Simulation summary

| Formula | Case | Theory | Remark | Frozen-atom removal energy (to take neutral H2O far away with every atom frozen) [eV] |
|---|---|---|---|---|
| non-crystalline InGaZnO4 with OH, rearranged, then with added HCl at an areal density of 5.2 nm⁻² | recoil ejection of H2O from the surface, kick to the intact H2O along the outward normal, no covalent anchoring, O sitting 1.08 Å lower than the highest atom, cell area 1.16 nm², 0 K | RPBE on r2SCAN geometries | not checked against measurements; a learned potential made the glass | 0.72 |